Computed values

Calculations on delta-cesium lead iodide with PBE (remark: doubtful: it includes the strain energy of another functional's geometry) yield an energy per atom referenced to the Pm-3m structure of -34.26 meV atom⁻¹.
Calculations on cubic perovskite calcium zirconate (started as Cmmm) with r²SCAN yield an energy per atom referenced to the Pm-3m structure of 0.00 meV atom⁻¹.
Calculations on cubic perovskite lead metastannate (started as Pmmm) with LDA (remark: doubtful: it includes the strain energy of another functional's geometry) yield an energy per atom referenced to the Pm-3m structure of 0.03 meV atom⁻¹.
With PBEsol, we obtain for tetragonal perovskite lead titanate an energy per atom referenced to the Pm-3m structure of -17.79 meV atom⁻¹.
Calculations on cubic lead hafnate (Pm-3m) (started as Pmmm) with SevenNet-0 (machine-learned potential) yield an energy per atom referenced to the Pm-3m structure of 0.00 meV atom⁻¹.
With MEAM (force field), we obtain for Pd3Fe (Fm-3m) an energy per atom referenced to the Pm-3m structure of 368.5 meV atom⁻¹.
Calculations on BaPbO3 (Imma) (started as Imma) with MACE-MPA-0 (machine-learned potential) yield an energy per atom referenced to the Pm-3m structure of -21.75 meV atom⁻¹.
Calculations on YAlO3 (yttrium orthoaluminate) (I4/mcm) with MACE-MPA-0 (machine-learned potential) yield an energy per atom referenced to the Pm-3m structure of -70.09 meV atom⁻¹.
With SCAN, we obtain for NaNbO3 (sodium niobate) (P4mm) (remark: doubtful: it includes the strain energy of another functional's geometry) an energy per atom referenced to the Pm-3m structure of -10.30 meV atom⁻¹.
With LDA, we obtain for CsPbF3 (I4/mcm) (remark: doubtful: it includes the strain energy of another functional's geometry) an energy per atom referenced to the Pm-3m structure of -12.26 meV atom⁻¹.
With r²SCAN, we obtain for orthorhombic strontium stannate (Pnma) (remark: doubtful: it includes the strain energy of another functional's geometry) an energy per atom referenced to the Pm-3m structure of -32.16 meV atom⁻¹.
Calculations on cubic perovskite barium zirconate (started as R3m) with PBE (remark: doubtful: it includes the strain energy of another functional's geometry) yield an energy per atom referenced to the Pm-3m structure of -0.03 meV atom⁻¹.
Calculations on orthorhombic barium titanate with rigid-ion Morse (force field) yield an energy per atom referenced to the Pm-3m structure of 0.00 meV atom⁻¹.
Calculations on In (indium) (R-3m) with r²SCAN (remark: doubtful: it includes the strain energy of another functional's geometry) yield an energy per atom referenced to the Pm-3m structure of -44.89 meV atom⁻¹.
With LDA, we obtain for PbZrO3 (lead zirconate) (P4mm) (remark: doubtful: it includes the strain energy of another functional's geometry) an energy per atom referenced to the Pm-3m structure of -27.46 meV atom⁻¹.
With PBEsol, we obtain for BiGaO3 (R3c) an energy per atom referenced to the Pm-3m structure of -155.1 meV atom⁻¹.
Calculations on BaGeO3 (P212121) with PBEsol yield an energy per atom referenced to the Pm-3m structure of -120.2 meV atom⁻¹.
With LDA, we obtain for SrZrO3 (strontium zirconate) (Imma) an energy per atom referenced to the Pm-3m structure of -58.84 meV atom⁻¹.
Calculations on CsPbCl3 (cesium lead chloride) (I4/mcm) with r²SCAN (remark: doubtful: it includes the strain energy of another functional's geometry) yield an energy per atom referenced to the Pm-3m structure of -7.70 meV atom⁻¹.
Calculations on CaSnO3 (calcium stannate) (R3m) with PBE+D3(BJ) (remark: doubtful: it includes the strain energy of another functional's geometry) yield an energy per atom referenced to the Pm-3m structure of -15.39 meV atom⁻¹.
With WC, we obtain for RbCdBr3 (rubidium cadmium bromide) (P63/mmc) (remark: doubtful: it includes the strain energy of another functional's geometry) an energy per atom referenced to the Pm-3m structure of -27.16 meV atom⁻¹.
With BLYP, we obtain for Ni3Fe (I4/mmm) (remark: doubtful: it includes the strain energy of another functional's geometry) an energy per atom referenced to the Pm-3m structure of 13.27 meV atom⁻¹.
With PBEsol, we obtain for SnZrO3 (Pm-3m) (started as Pmmm) an energy per atom referenced to the Pm-3m structure of 0.00 meV atom⁻¹.
With LDA, we obtain for body-centered cubic silicon (Im-3m) (remark: doubtful: it includes the strain energy of another functional's geometry) an energy per atom referenced to the Pm-3m structure of 158.6 meV atom⁻¹.